DFT results

We ran LAK on r2SCAN geometries on an In atom (bonded to 5 O; 3.95 Å from the defect) at an O vacancy (charge +2; the missing O was bonded to 3 In and 1 Zn; nearest metals In at 2.0 Å, Zn at 2.2 Å, In at 2.2 Å, In at 2.9 Å and Zn at 3.1 Å) in a-InGaZnO (In:Ga:Zn = 10:1:1) (remark: such values missed their lab check, which had only other elements; a learned potential made the glass; includes a lasting rearrangement of the glass) and found that its ¹¹⁵In quadrupole coupling C_Q (eQV_zz/h) is -333 MHz.

We ran r2SCAN on an In atom (with a share of the trapped electrons; neighbours O at 2.07, 2.22 and 2.33 Å; nearest metal In at 3.06 Å; 4.11 Å from the defect) at interstitial H (charge -1; as a hydroxyl; nearest metals In at 2.3 Å, In at 2.4 Å, In at 2.7 Å, In at 2.9 Å and In at 2.9 Å) in amorphous oxide of In and Ga in the atomic ratio 3:1 (remark: such values missed their lab check, which had only other elements; a learned potential made the glass; metals trap two of the electrons, and in HSE06 such forms are almost never as stable as charge +1) and found that its ¹¹⁵In quadrupole coupling C_Q (eQV_zz/h) is -355 MHz and its electric-field-gradient (EFG) asymmetry η is 0.48.

When an In atom (bonded to 5 O; to 6 O without the defect; 3.36 Å from the defect) at interstitial H (charge -1; as a hydroxyl; nearest metals Ga at 2.4 Å, In at 2.5 Å, Ga at 2.5 Å, Zn at 2.6 Å and Zn at 2.6 Å) in amorphous In-Ga-Zn oxide (In:Ga:Zn = 5:1:6) is calculated with r2SCAN (remark: such values missed their lab check, which had only other elements; a learned potential made the glass; it may ionize in a larger cell; metals trap two of the electrons, and in HSE06 such forms are almost never as stable as charge +1; includes a lasting rearrangement of the glass), the ¹¹⁵In quadrupole coupling C_Q (eQV_zz/h) is 182 MHz and the electric-field-gradient (EFG) asymmetry η is 0.41.

When an In atom (bonded to 4 O; to 6 O without the defect; 2.28 Å from the defect) at an O vacancy holding one H (charge +1; as H on metal; the missing O was bonded to 2 In, 1 Ga and 1 Zn; nearest metals Ga at 1.7 Å, In at 2.2 Å, In at 2.3 Å, Zn at 2.7 Å and Ga at 3.2 Å) in a-InGaZnO (In:Ga:Zn = 3:1:1) is calculated with r2SCAN (remark: such values missed their lab check, which had only other elements; a learned potential made the glass; includes a lasting rearrangement of the glass; the sign means little, as η is near 1), the ¹¹⁵In quadrupole coupling C_Q (eQV_zz/h) is 281 MHz and the electric-field-gradient (EFG) asymmetry η is 0.90.

When an In atom (bonded to 6 O; 3.77 Å from the defect) at an O vacancy (charge +2; the missing O was bonded to 2 In and 2 Zn; nearest metals In at 2.1 Å, In at 2.2 Å, Zn at 2.4 Å, Zn at 2.7 Å and Zn at 3.3 Å) in amorphous oxide of In and Zn in the atomic ratio 1:1 is calculated with r2SCAN (remark: such values missed their lab check, which had only other elements; a learned potential made the glass), the ¹¹⁵In quadrupole coupling C_Q (eQV_zz/h) is 317 MHz and the electric-field-gradient (EFG) asymmetry η is 0.26.

When an In atom (bonded to 6 O; 3.69 Å from the defect) at an O vacancy (charge +2; the missing O was bonded to 3 In and 1 Ga; nearest metals In at 2.0 Å, In at 2.2 Å, Ga at 2.4 Å, In at 2.8 Å and Zn at 3.6 Å) in low-density non-crystalline InGaZnO4 (mass density 4.75 g/cm³) is calculated with r2SCAN (remark: such values missed their lab check, which had only other elements; a learned potential made the glass; includes a lasting rearrangement of the glass), the ¹¹⁵In quadrupole coupling C_Q (eQV_zz/h) is -244 MHz and the electric-field-gradient (EFG) asymmetry η is 0.62.

When an In atom (bonded to 5 O; to 6 O without the defect; 2.30 Å from the defect) at an O vacancy (charge +2; the missing O was bonded to 2 In and 1 Zn; nearest metals In at 2.3 Å, Zn at 2.4 Å, In at 2.6 Å, Zn at 2.9 Å and In at 3.1 Å) in a-InGaZnO (In:Ga:Zn = 4:1:1) is calculated with LAK on r2SCAN geometries (remark: such values missed their lab check, which had only other elements; a learned potential made the glass; the sign means little, as η is near 1), the ¹¹⁵In quadrupole coupling C_Q (eQV_zz/h) is 379 MHz.

We ran r2SCAN on an In atom (bonded to 6 O; 3.78 Å from the defect) at interstitial H (charge -1; as a hydroxyl; nearest metals Zn at 2.4 Å, Zn at 2.5 Å, In at 2.7 Å, In at 2.8 Å and In at 3.0 Å) in amorphous oxide of In and Zn in the atomic ratio 2:1 (remark: such values missed their lab check, which had only other elements; a learned potential made the glass; metals trap two of the electrons, and in HSE06 such forms are almost never as stable as charge +1; includes a lasting rearrangement of the glass) and found that its ¹¹⁵In quadrupole coupling C_Q (eQV_zz/h) is -254 MHz and its electric-field-gradient (EFG) asymmetry η is 0.51.

When an In atom (bonded to 6 O; 3.95 Å from the defect) at an O vacancy holding two H (charge +2; as one H on metal and a hydroxyl; the missing O was bonded to 1 Ga and 3 Zn; nearest metals Zn at 1.9 Å, Zn at 2.0 Å, Zn at 2.3 Å, Ga at 3.1 Å and Zn at 3.4 Å) in a-InGaZnO (In:Ga:Zn = 2:1:3) is calculated with LAK on r2SCAN geometries (remark: such values missed their lab check, which had only other elements; a learned potential made the glass), the ¹¹⁵In quadrupole coupling C_Q (eQV_zz/h) is 242 MHz.

When an In atom (bonded to 5 O; 2.84 Å from the defect) at interstitial H (charge +1; as a hydroxyl; nearest metals Zn at 2.3 Å, Zn at 2.5 Å, In at 2.8 Å, In at 2.8 Å and In at 3.0 Å) in amorphous oxide of In and Zn in the atomic ratio 1:3 is calculated with LAK on r2SCAN geometries (remark: such values missed their lab check, which had only other elements; a learned potential made the glass; includes a lasting rearrangement of the glass; the sign means little, as η is near 1), the ¹¹⁵In quadrupole coupling C_Q (eQV_zz/h) is -190 MHz.

When an In atom (bonded to 6 O at 2.04 to 2.31 Å) in a-InGaZnO (In:Ga:Zn = 3:2:1) (defect-free, melt-quenched sample 4) is calculated with r2SCAN (remark: such values missed their lab check, which had only other elements; a learned potential made the glass), the ¹¹⁵In quadrupole coupling C_Q (eQV_zz/h) is 106 MHz and the electric-field-gradient (EFG) asymmetry η is 0.80.

When an In atom (bonded to 4 O; 3.24 Å from the defect) at an O vacancy holding two H (charge 0; as two H on metals; the missing O was bonded to 3 Ga; nearest metals Ga at 2.1 Å, Ga at 2.3 Å, Ga at 2.9 Å, Zn at 3.0 Å and Ga at 3.2 Å) in a-InGaZnO (In:Ga:Zn = 1:4:1) is calculated with LAK on r2SCAN geometries (remark: such values missed their lab check, which had only other elements; a learned potential made the glass; includes a lasting rearrangement of the glass), the ¹¹⁵In quadrupole coupling C_Q (eQV_zz/h) is 202 MHz.

We ran HSE06 on r2SCAN geometries on an In atom (bonded to 5 O at 2.04 to 2.18 Å) in amorphous oxide of In and Zn in the atomic ratio 5:1 (defect-free, melt-quenched sample 5) (remark: such values missed their lab check, which had only other elements; a learned potential made the glass) and found that its ¹¹⁵In quadrupole coupling C_Q (eQV_zz/h) is 175 MHz.

We ran HSE06 on r2SCAN geometries on an In atom (neighbours O at 2.14, 2.15, 2.26 and 2.32 Å; H at 1.73 Å; nearest metal Zn at 3.08 Å; 1.73 Å from the defect) at an O vacancy with one H 2.9 Å away (charge -1; as H on metal; the missing O was bonded to 2 In, 1 Ga and 1 Zn; the metals nearest to the vacant site are Ga at 1.6 Å, In at 1.9 Å, Zn at 2.3 Å, In at 2.3 Å and Zn at 3.0 Å) in a-InGaZnO (In:Ga:Zn = 2:1:1) (remark: such values missed their lab check, which had only other elements; a learned potential made the glass; it may ionize in a larger cell; metals trap two of the electrons, and in HSE06 such forms are almost never as stable as charge +1) and found that its ¹¹⁵In quadrupole coupling C_Q (eQV_zz/h) is -439 MHz and its electric-field-gradient (EFG) asymmetry η is 0.20.

When an In atom (bonded to 6 O; 2.48 Å from the defect) at an O vacancy (charge +2; the missing O was bonded to 2 In and 1 Ga; nearest metals Ga at 2.0 Å, In at 2.3 Å, In at 2.5 Å, Ga at 2.7 Å and In at 3.0 Å) in amorphous oxide of In and Ga in the atomic ratio 2:1 is calculated with r2SCAN (remark: such values missed their lab check, which had only other elements; a learned potential made the glass), the ¹¹⁵In quadrupole coupling C_Q (eQV_zz/h) is -232 MHz and the electric-field-gradient (EFG) asymmetry η is 0.82.

We ran HSE06 on r2SCAN geometries on an In atom (bonded to 6 O at 2.13 to 2.36 Å) in amorphous oxide of In and Ga in the atomic ratio 1:1 (defect-free, melt-quenched sample 7) (remark: such values missed their lab check, which had only other elements; a learned potential made the glass) and found that its ¹¹⁵In quadrupole coupling C_Q (eQV_zz/h) is -200 MHz.

We ran r2SCAN on an In atom (bonded to 5 O; 3.59 Å from the defect) at interstitial H (charge -1; as H on metal; nearest metals In at 1.8 Å, Zn at 2.0 Å, Ga at 2.7 Å, In at 2.8 Å and Zn at 2.9 Å) in amorphous In-Ga-Zn oxide (In:Ga:Zn = 3:1:2) (remark: such values missed their lab check, which had only other elements; a learned potential made the glass; usually not the lowest form at this charge; includes a lasting rearrangement of the glass) and found that its ¹¹⁵In quadrupole coupling C_Q (eQV_zz/h) is 136 MHz and its electric-field-gradient (EFG) asymmetry η is 0.65.

We ran LAK on r2SCAN geometries on an In atom (bonded to 5 O; to 6 O without the defect; 2.45 Å from the defect) at an O vacancy holding one H (charge +1; as H on metal; the missing O was bonded to 1 In, 1 Ga and 2 Zn; nearest metals Zn at 1.9 Å, Zn at 2.0 Å, Ga at 2.4 Å, In at 2.4 Å and Zn at 2.9 Å) in a-InGaZnO (In:Ga:Zn = 1:3:6) (remark: such values missed their lab check, which had only other elements; a learned potential made the glass; the sign means little, as η is near 1) and found that its ¹¹⁵In quadrupole coupling C_Q (eQV_zz/h) is 279 MHz.

When an In atom (bonded to 5 O at 2.02 to 2.28 Å) in amorphous oxide of In and Ga in the atomic ratio 1:2 (defect-free, melt-quenched sample 6) is calculated with r2SCAN (remark: such values missed their lab check, which had only other elements; a learned potential made the glass), the ¹¹⁵In quadrupole coupling C_Q (eQV_zz/h) is 344 MHz and the electric-field-gradient (EFG) asymmetry η is 0.55.

When an In atom (bonded to 6 O at 2.07 to 2.34 Å) in In2O3 in the amorphous state (defect-free, melt-quenched sample 6) is calculated with HSE06 on r2SCAN geometries (remark: such values missed their lab check, which had only other elements; a learned potential made the glass), the ¹¹⁵In quadrupole coupling C_Q (eQV_zz/h) is 193 MHz.

When an In atom (with a share of the trapped electrons; neighbours O at 2.11, 2.15, 2.26 and 2.31 Å; nearest metal In at 2.86 Å; 4.88 Å from the defect) at interstitial H (charge -1; as a hydroxyl; nearest metals Zn at 2.2 Å, Zn at 2.2 Å, Zn at 2.6 Å, In at 2.7 Å and In at 2.9 Å) in amorphous oxide of In and Zn in the atomic ratio 1:2 is calculated with LAK on r2SCAN geometries (remark: such values missed their lab check, which had only other elements; a learned potential made the glass; it may ionize in a larger cell; metals trap two of the electrons, and in HSE06 such forms are almost never as stable as charge +1; the sign means little, as η is near 1), the ¹¹⁵In quadrupole coupling C_Q (eQV_zz/h) is -191 MHz and the electric-field-gradient (EFG) asymmetry η is 0.94.

When an In atom (bonded to 5 O; 2.60 Å from the defect) at an O vacancy holding two H (charge 0; as two H on metals; the missing O was bonded to 1 In, 1 Ga and 2 Zn; nearest metals Ga at 1.6 Å, Zn at 1.9 Å, In at 2.5 Å, Zn at 2.7 Å and Zn at 3.4 Å) in a-InGaZnO (In:Ga:Zn = 4:2:3) is calculated with r2SCAN (remark: such values missed their lab check, which had only other elements; a learned potential made the glass), the ¹¹⁵In quadrupole coupling C_Q (eQV_zz/h) is 157 MHz and the electric-field-gradient (EFG) asymmetry η is 0.18.

When an In atom (bonded to 5 O at 2.06 to 2.24 Å) in a-InGaZnO (In:Ga:Zn = 1:2:1) (defect-free, melt-quenched sample 5) is calculated with r2SCAN (remark: such values missed their lab check, which had only other elements; a learned potential made the glass), the ¹¹⁵In quadrupole coupling C_Q (eQV_zz/h) is -247 MHz and the electric-field-gradient (EFG) asymmetry η is 0.59.